First-principles data

Task: estimate the vdW-DF-C09 result for a (100)-oriented surface of GaMnNi2 (space group I4/mmm) (3.7 Å film).
Answer: electron work function 4.2 eV